{"formula": "Te-for-As substitution at the Au/GaAs interface, Au(001) on GaAs(001)", "case": "impurity sheet density 1.56×10¹⁴ cm⁻²", "xc": "hybrid DFT (HSE06)", "remark": "a coarse k-mesh; a lone dopant may differ; an idealized interface; the same calculation in r2SCAN failed its lab check on Si and Ge", "ΔSBH for electrons (doped − undoped) [eV]": -0.36}
{"formula": "P42/nmc ZrO2(100) on I41/amd HfSiO4(101)", "xc": "r²SCAN+rVV10 with HSE06 band edges", "VBO (film relative to the substrate) [eV]": 0.01, "CBO (film relative to the substrate) [eV]": -1.59}